Simulation summary

Within HSE06, the neutral O vacancy (V(O)) (next to 3 Y) in Y2BaO4 in Cmcm (28-atom cell, from the pure elements) (remark: doubtful: it includes the strain energy of another functional's geometry) is found to have a defect formation energy of 6.92 eV.